We ran DFT-HSE06 on the (010) surface of Sr6Zn5Al [Cmmm] (16.2 Å film) and found that its electron work function is 2.8 eV.